DFT results

DFT-LDA run on brownmillerite-type C2A, Y replacing Ca (YCa), on 1 of 8 sublattice sites (remark: doubtful: it includes the strain energy of another functional's geometry) finished: ΔE_sub = 0.82 eV
SOGGA11 run on Ta2NbSi3C6 in P3m1 finished: average DOS within approximately ±0.4 eV of the Fermi level = 0.219 states/eV per atom
PET-OMat-S (machine-learned potential) run on hexagonal Ga1 Ni2 Y1 in #194, neutral interstitial C (C_i), 32-atom supercell, elemental reference states finished: formation enthalpy = 0.95 eV
r2SCAN meta-GGA run on triclinic Cu4 In1 Pd7 in #2, neutral vacant Pd site (VPd) (site 2 of 4), 24-atom supercell, elemental reference states finished: formation enthalpy = 1.32 eV
BEEF-vdW run on Ru2B3 in P63/mmc, Ga substituting for B (3-fold site), 2.38% Ga finished: average DOS within approximately ±0.4 eV of the Fermi level = 0.213 states/eV per atom
HSE06 hybrid DFT run on (11-20)-oriented trigonal Ag1 Au1 Pd1 Sn1 surface in #156, film thickness 9.2 Å finished: average DOS within approximately ±0.2 eV of the Fermi level = 0.286 states/eV per atom
HSE06 hybrid DFT run on (100)-oriented tetragonal Ca2 In1 Ir2 surface in #127, film thickness 10.3 Å finished: average DOS within approximately ±0.2 eV of the Fermi level = 0.352 states/eV per atom
DFT (PBEsol) run on TiTaMo4 in Cmmm, (100) surface, 8.9 Å film (remark: doubtful) finished: average DOS within approximately ±0.2 eV of the Fermi level = 0.837 states/eV per atom
LDA+SOC run on Sr1 Tl3, slab cut parallel to the (111) plane, film thickness ~8 Å finished: vacuum work function = 3.46 eV
SCAN+rVV10 run on Mo2S3Te in P2/m, neutral S vacancy (site 1 of 3), 24-atom cell, from the pure elements (remark: doubtful: it includes the strain energy of another functional's geometry) finished: formation enthalpy = 3.57 eV
DFT-LDA run on TaNi2S3 in P21/m, sheet, 2 layers finished: vacuum work function = 5.49 eV
r2SCAN meta-GGA run on monoclinic Ca1 La3 O12 Ti4 in #6, neutral vacant O site (VO) (site 2 of 8), 40-atom supercell, elemental reference states finished: formation enthalpy = 6.59 eV